Simulation summary

When Ga₂Ru [Fddd, #70] is calculated with HSE06, the theoretical smallest direct band-gap energy Eg,dir is 1.50 eV.